Computed values

We ran vdW-DF2 on Cd1 K2 S4 Sn1 [I-4] (remark: doubtful: it includes the strain energy of another functional's geometry) and found that its formation energy from the elements is -0.99 eV per atom.
We ran hybrid DFT (HSE06) on the (10-10) surface of Mg5Zn [R32] (4.6 Å film) and found that its calculated E_g is 0.00 eV.
When the (010) surface of Ga2 O7 Ti2 [P2_1/c] (14.7 Å thick layer) is calculated with DFT (r2SCAN), the VBM depth below vacuum is 7.58 eV.
We ran MACE-MPA-0 (machine-learned potential) on Al1 Ir3 Y2 [R-3m] and found that its bulk modulus B is 146 GPa.
We ran HISS on Cu1 Sr2 [I4/mmm] and found that its DOS within ~0.2 eV of E_F is 0.888 states/eV per atom and its average electron speed at the Fermi level is 4.432 10⁵ m/s.
We ran r²SCAN+SOC on the (110) surface of In4 Sn1 Te5 [I4/mmm] (12.4 Å thick layer) and found that its calculated E_g is 0.00 eV.
We ran hybrid DFT (HSE06) on the (10-10) surface of Cu1 Mg1 P1 [P6_3mc] (6.8 Å thick layer) and found that its calculated E_g is 0.71 eV.
We ran DFT (r2SCAN) on a (100) thin film of Au2 Bi1 Pd2 (≈14-Å-thick layer with the outermost Au substituted by Cu, indices in the ordered crystal's lattice basis) and found that its DOS within ~0.2 eV of E_F is 0.419 states/eV per atom.
When neutral antisite titanium on the zirconium sublattice (site 1 of 2) in Mg1 O5 Ti1 Zr1 [Cm] (pure-element reservoirs, 48-atom supercell) is calculated with MS1 (remark: doubtful: it includes the strain energy of another functional's geometry), the defect formation energy is 0.74 eV.
When the (100) surface of ordered Cd0.8Zn0.2S0.8Se0.2 [Imm2] (8.1 Å thick layer) is calculated with hybrid DFT (HSE06), the calculated minimum direct energy gap is 2.459 eV.
When N1 Ti1 Zr3 [C2/m] is calculated with PET-OMat-S (machine-learned potential), the cell volume per atom is 18.4 Å^3/atom.
When neutral antisite tin on the calcium sublattice (site 1 of 2) in Bi1 Ca2 O6 Sn1 [R3] (30-atom supercell) is calculated with DFT (r2SCAN), the mean outward NN displacement Δr around the defect is -0.259 Å and the maximum host-atom displacement Δr_max is 0.508 Å.
We ran DFT (r2SCAN) on Pd1 Pt1 Si1 [Pnma] and found that its DOS within ~0.4 eV of E_F is 0.179 states/eV per atom.
We ran DFT (r2SCAN) on Pb5 S3 Sn1 Te3 [Cm] and found that its average distance from Te to its 6 nearest neighbors is 3.223 Å.
When Co1 Fe6 Pt1 [P4/mmm] is calculated with DFT-PBEsol, the DOS within ~0.4 eV of E_F is 0.799 states/eV per atom, the electron spin polarization in an energy window around E_F is -37.35 % and the largest local spin magnetic moment μ_spin is 2.686 μ_B.
We ran r²SCAN+SOC on F6 Ru1 Tl1 [R-3m] (remark: doubtful) and found that its average electron effective mass is 2.97 m₀.
When Hf1 S2 Se2 Ta1 [P2/m] is calculated with rev-vdW-DF2, the cell volume per atom is 21.8 Å^3/atom.
We ran PET-MAD-S 1.6 (machine-learned potential) on neutral antisite indium on the antimony sublattice (next to 3 Ga and 1 In) in ordered In0.25Ga0.75As0.25Sb0.75 [R3m] (pure-element reservoirs, 32-atom supercell) and found that its defect formation energy is 1.48 eV.
When the (110) surface of Ag1 Sc1 Zn2 [F-43m] (4.5 Å thick layer) is calculated with DFT (r2SCAN), the ⟨d_NN⟩ is 2.727 Å, the slab thickness d between the centres of the outermost atoms is 2.915 Å and the shortest interatomic contact is 2.719 Å.
When the (0001) surface of Co2 Ni3 Pt1 [R-3m] (18.5 Å thick layer) is calculated with PET-OMat-S (machine-learned potential), the surface formation energy is 1.60 J/m^2.
When the (100) surface of LaScP [I4/mmm] (8.3 Å film) is calculated with HISS+SOC, the vacuum work function is 2.95 eV.
When Mn1 Ta2 [I4/mmm] is calculated with HSE03, the calculated E_g is 0.00 eV.
We ran DFT (LDA) on ordered BeSn0.5Si0.5SbAs [P1] (remark: doubtful: it includes the strain energy of another functional's geometry) and found that its formation energy from the elements is -0.04 eV per atom.
When cadmium on the copper site in copper(III) fluoride (CuF3) [P6_322] (1 in every 6 substituted) is calculated with DFT (r2SCAN) (remark: doubtful), the lattice parameter a is 4.777 Å, the c is 4.505 Å, the mean distance between the dopant and its 6 nearest neighbours is 2.103 Å and the volume change per atom is 4.912 %.
We ran r²SCAN+rVV10 on arsenic on the selenium site (4-fold site) in lanthanum sesquiselenide (La2Se3) [P2_1/m] (1 in every 24 substituted) and found that its substitution energy is 2.52 eV.
When ordered In0.25Al0.75P [Pm] is calculated with DD-RSH-CAM, the calculated widest gap in the density of states around E_F is 2.394 eV and the calculated electronic gap between occupied and empty levels is 2.394 eV.
We ran rMS-RPBEl on P2 Sb2 Ti1 [Amm2] (remark: doubtful: the cell and its end members may not have kept one structure) and found that its excess enthalpy over a mechanical mixture of Cmmm TiP4 and Cmmm TiSb4 is 35.37 meV/atom.
We ran DFT-PBEsol on the (001) surface of alpha-iron disilicide (20.4 Å thick layer) and found that its surface formation energy is 2.29 J/m^2.
We ran hybrid DFT (HSE06) on BaSnS3 [Pnma] and found that its median optical transition energy E_med is 6.228 eV.
When the (010) surface of MgCdTe2 [Cm] (4.6 Å film) is calculated with DFT-PBEsol, the VBM depth below vacuum is 5.68 eV.
We ran DFT-PBEsol on the (100) surface of Ni5 Rh1 Ti6 [C2/m] (6.4 Å thick layer) and found that its DOS within ~0.2 eV of E_F is 1.260 states/eV per atom.
We ran TASK on Cu substituting for Mg in MgIn2GeN4 [I-42m] (1 in 5) and found that its total spin moment per cell is 1 μ_B and its largest local spin magnetic moment μ_spin is 0.512 μ_B.